First-principles data

rhombohedral BTO, magnesium in an interstitial position / r²SCAN / distance from the Mg atom to its nearest neighbour, O (charge +2) 1.92 Å